Computed values

Formula & Case & Method & Remark & Result \\
\hline
anatase-type TiO$_2$–SnO$_2$ superlattice with (100) stacking & period of 2 + 1 cation planes, relaxed to zero stress & DFT-LDA & not checked against measurements & energy relative to 0.667 anatase TiO2 + 0.333 rutile SnO2 179.7 meV per formula unit \\
a-In–Ga–Zn–O with cation ratio In:Ga:Zn = 3:1:1 & O atom (bonded to 3 In and 1 Zn; 3.72 Å from the defect) at interstitial H (charge +1; as a hydroxyl; nearest metals In at 2.4 Å, Zn at 2.6 Å, In at 2.6 Å, In at 2.9 Å and Ga at 3.0 Å) & HSE06 on r2SCAN geometries & such values missed their lab check; a learned potential made the glass & oxygen-17 quadrupolar coupling C_Q -1.96 MHz \\
amorphous InGaZnO4 (cooled at 3 K/ps) & O atom (bonded to 1 Ga and 2 Zn; 2.74 Å from the defect) at an O vacancy with one H 4.4 Å away (charge +1; as H on metal; the missing O was bonded to 2 Ga and 1 Zn; the metals nearest to the vacant site are Ga at 1.8 Å, Ga at 2.0 Å, Zn at 2.7 Å, Zn at 2.9 Å and Zn at 3.2 Å) & DFT (r2SCAN) & such values missed their lab check; a learned potential made the glass & oxygen-17 quadrupolar coupling C_Q 5.38 MHz; electric field gradient asymmetry parameter 0.51 \\
bare β-Si3N4(0001) & F atom (in CF2; bonded to C; one of 2 alike) of reacted CF4 (split into CF2 (on N) and 2 × F (on Si)), coverage 0.67 per nm² & r2SCAN ΔSCF on r2SCAN+rVV10 geometries & not checked against measurements; the surface is metastable, as it has a lower form; other products may be lower & F 1s XPS chemical shift referenced to the F atom bonded to C in the free CF$_4$ molecule -1.77 eV; F 1s binding-energy shift excluding final-state relaxation, relative to F bound to C in gaseous CF$_4$ -0.01 eV; final-state effect on the F 1s core-electron binding energy shift from F bonded to C in gaseous CF$_4$ -1.76 eV \\
freestanding Hf$_{0.5}$Zr$_{0.5}$O$_2$ membrane with (011) faces and 8 cation layers, derived from the centrosymmetric Pbcn polymorph & indexed with a = 4.9 Å, b = 5.7 Å, c = 5.2 Å, alternating Hf/Zr layers, coverage of 2 H$_2$O per 38 Å² surface cell on each side & r2SCAN+rVV10 & not checked against measurements; it may have no barrier to the lower form; sensitive to the arrangement of H; only metastable; the k-mesh can miss a band edge & electron affinity (EA) from the bulk conduction band minimum, higher-vacuum-level face 2.15 eV; bulk-based EA of the surface with the lower E$_{vac}$ 2.03 eV \\
amorphous In-Ga-Zn oxide (In:Ga:Zn = 2:1:3) & Zn atom (bonded to 4 O; 2.85 Å from the defect) at interstitial H (charge -1; as a hydroxyl; nearest metals In at 2.5 Å, In at 2.5 Å, Zn at 2.9 Å, In at 2.9 Å and Zn at 3.0 Å) & DFT (r2SCAN) & such values missed their lab check; a learned potential made the glass; metals trap two of the electrons, and in HSE06 such forms are almost never as stable as charge +1; includes a lasting rearrangement of the glass & C_Q (e²qQ/h) of ⁶⁷Zn 40.9 MHz; electric field gradient asymmetry parameter 0.17 \\
hydroxylated α-Al$_2$O$_3$(0001) slab carrying 15.3 bridging OH groups per square nanometer of surface & Ti atom (bonded to 4 O, and to O of the surface) of intact adsorbed Ti(OEt)4, areal coverage of 0.73 per square nanometer & r2SCAN ΔSCF on r2SCAN+rVV10 geometries & its lab check passed, but had no case like this; its calibration, in a metal, may not carry over; less sure, as electrons probably drifted into a level that the hole pulls down; less sure for a transition metal in a compound & Ti 2p3/2 BE (vs. E$_{vac}$ of the adsorbate-free surface, one-point calibration to experiment) 462.14 eV \\
SiH3SiH2SiH2 adsorbed on Si-terminated NbSi2(10-12) precovered with 7.8 CH3O per nm² & 1.53 nm² cell & rev-vdW-DF2 & this method missed its lab check on clean surfaces; the surface itself rearranges; the layer rearranges into a higher form than its reference, and a lower one may exist; an adsorbed state may be short-lived & coverage-induced change in adsorption energy from the clean surface (positive if weaker) 1.88 eV \\